1. dimer-reconstructed Si(100)-(2×1) surface with each dimer atom capped by one F, etch step F2(g) → F (on a further Si and a further Si) + F (on the site's own Si), with the surface's Si-Si parted (the first reaction of F2 near the Si-Si back bond of (*Si)2SiF2; once the site has reacted with 1 F2), simulation cell with a 1.18 nm² cross-section parallel to the surface: HSE06-D3(BJ)//r2SCAN+rVV10 (remark: not checked against measurements) adsorption energy of the reactant in the initial state, negative when bound -0.04 eV, reaction energy relative to the separated reactants -5.66 eV
2. β-Si3N4(0001) with 6.0 OH and 6.0 NH per nm², etch step (*N)2(*NH)Si(OH) + HF(g) → (*N)(*NH)SiF(OH) + *NH (HF breaking the Si-N back bond (to *N), with a neighbouring group of the surface as the proton's relay), 1.50 nm² cell: HSE06-D3(BJ)//r2SCAN+rVV10 with a CCSD(T) cluster correction (remark: not checked against measurements; the surface is metastable, as it has a lower form) energy of adsorption before reaction (negative = favourable) -0.46 eV, product energy relative to the separated reactants 0.22 eV
3. hydroxyl-covered β-Ga2O3(010) surface bearing 5.8 terminal and 5.8 bridging OH groups nm⁻², reaction OH* + CF3COOH → O2CCF3* + H2O (surface group's replacement), cell cross-section 1.37 nm² parallel to the surface: r2SCAN+rVV10 (remark: not checked against measurements) ΔE_ads before reaction (negative if bound) -1.09 eV, E(separated products) − E(separated reactants) -0.57 eV, energy of reaction from isolated reactants to isolated products, at the best site identified -0.67 eV, product-complex energy relative to the separated reactants (products adsorbed, not yet desorbed) -1.49 eV, desorption energy of the gaseous product 0.91 eV
4. otherwise H-covered Si(001)-2×1, reaction Ga(CH3)3(g) → Ga(CH3)2* + CH3* (dissociative adsorption) at the two atoms of one dimer (bare Ge and bare Ge), 2.36 nm² cell: RPBE//r2SCAN+rVV10 (remark: not checked against measurements) ΔE_ads before reaction (negative if bound) 0.07 eV, reaction energy from separated reactants to product -1.34 eV